{"formula": "Cu2Pd5NiPt4", "sg": "I4/mmm, tetragonal", "xc": "EAM (force field)", "B_0 [GPa]": 198}
{"formula": "Pd3V", "sg": "Pm-3m, cubic", "xc": "HSEsol", "net magnetization [μB per atom]": 0.48}
{"formula": "AlFeLa2O6", "sg": "C2/m, monoclinic", "case": "Cd-for-Fe substitution, 1-in-4 replacement", "xc": "GGA-PBEsol", "remark": "not the ground state", "maximum local spin moment [μ_B]": 3.835}
{"formula": "Ga2Ru", "sg": "Fddd, orthorhombic", "case": "(001) face, thickness t = 10.8 Å", "xc": "r²SCAN", "WF [eV]": 4.38}
{"formula": "Sc2SiO5 (scandium oxyorthosilicate)", "sg": "I41/amd, tetragonal", "xc": "GGA-PBEsol", "volume per atom [Å^3/atom]": 12.3}
{"formula": "RhCrHf2", "sg": "P4/mmm, tetragonal", "case": "(110) face, thickness t = 4.5 Å", "xc": "GGA-PBEsol", "net magnetization [μB per atom]": 0.62}
{"formula": "BiPd9Fe2", "sg": "P4/mmm, tetragonal", "case": "Au-for-Pd substitution (site 2 of 4), 1-in-18 replacement", "xc": "r²SCAN", "remark": "doubtful: it includes the strain energy of another functional's geometry", "ΔE_sub [eV]": 0.08}
{"formula": "HfBa6O8", "sg": "Fm-3m, cubic", "case": "neutral O interstitial, 30-site supercell", "xc": "DFT-LDA", "theoretical largest E_g near the Fermi energy [eV]": 2.549, "theoretical E_LUMO − E_HOMO [eV]": 2.549}
{"formula": "Al3AgY4", "sg": "P4/mmm, tetragonal", "case": "(110) face, thickness t = 5.0 Å", "xc": "r²SCAN", "surface energy [J/m²]": 1.11}
{"formula": "In3Na", "sg": "Pm-3m, cubic", "case": "neutral O interstitial defect, 32-site supercell", "xc": "r²SCAN", "displacement d_max of the most displaced host atom [Å]": 0.057}
{"formula": "Sn2InAg", "sg": "P4/mmm, tetragonal", "case": "(110) face, thickness t = 11.7 Å", "xc": "optB88-vdW", "density of states within about 0.2 eV of the Fermi energy [states/eV per atom]": 0.482}
{"formula": "VSe (vanadium monoselenide)", "sg": "Cmcm, orthorhombic", "case": "Na-for-vanadium substitution, 1-in-16 replacement", "xc": "r²SCAN", "lattice parameter a [Å]": 3.833, "cell parameter along the b axis [Å]": 6.398, "unit cell dimension c [Å]": 6.074, "avg. dopant–NN distance (6 neighbors) [Å]": 2.727, "change in average atomic volume [%]": 0.922}
{"formula": "MoLuN3", "sg": "R3c, rhombohedral", "xc": "vdW-DF-cx", "remark": "doubtful", "hole effective mass (harmonic mean over directions) [m₀]": 1.744}
{"formula": "SrNi4O8", "sg": "R-3m", "case": "F substituting for O (site 2 of 2), 1 in 16", "xc": "GGA-PBEsol", "density of states within about 0.4 eV of the Fermi energy [states/eV per atom]": 0.537, "spin polarization around the Fermi energy [%]": 42.75, "net spin magnetisation per cell [μ_B]": 4.886, "maximum local spin moment [μ_B]": 0.990}
{"formula": "Ga6N2P3As", "sg": "P3m1, trigonal", "xc": "HSEsol", "theoretical E_LUMO − E_HOMO [eV]": 0.000}
{"formula": "Cd2AgCe", "sg": "Fm-3m, cubic", "case": "(110) face, thickness t = 5.0 Å", "xc": "GGA-PBEsol", "remark": "doubtful", "density of states within about 0.2 eV of the Fermi energy [states/eV per atom]": 2.630}
{"formula": "TiHf2Si2", "sg": "P4/mbm, tetragonal", "xc": "GGA-PBEsol", "stiffness matrix element C33 [GPa]": 224.4, "stiffness matrix element C44 [GPa]": 136.3, "Poisson's ratio (Voigt–Reuss–Hill average)": 0.221, "aggregate compressional wave velocity V_P [km s⁻¹]": 5.681, "v_t (polycrystal) [km s⁻¹]": 3.402, "Debye temperature Θ_D from the average sound velocity [K]": 437.7}
{"formula": "Sn4Au2Co", "sg": "P-1, triclinic", "xc": "GGA-PBEsol", "volume per atom [Å^3/atom]": 21.1}
{"formula": "GdKTe2", "sg": "R-3m, rhombohedral", "xc": "HSE", "remark": "doubtful: it includes the strain energy of another functional's geometry", "ΔE_f [eV atom⁻¹]": -1.59}
{"formula": "Zn7CuSr2", "sg": "C222, orthorhombic", "xc": "vdW-DF-cx", "density of states within about 0.4 eV of the Fermi energy [states/eV per atom]": 0.498}
{"formula": "BaSrPbS4", "sg": "P21/m", "xc": "GGA-PBEsol", "electron effective mass [m₀]": 0.41}
{"formula": "Sn2Ga3PtY3", "sg": "P-62m, hexagonal", "case": "(10-10) face, thickness t = 6.3 Å", "xc": "GGA-PBEsol", "surface energy [J/m²]": 0.94}
{"formula": "AlVF5", "sg": "Immm, orthorhombic", "case": "(001) face, thickness t = 11.3 Å", "xc": "HSEsol", "theoretical band gap [eV]": 3.29}
{"formula": "Sc2YN3", "sg": "Pmmn, orthorhombic", "case": "(100) face, thickness t = 4.9 Å", "xc": "HISS", "electron affinity χ [eV]": 2.59}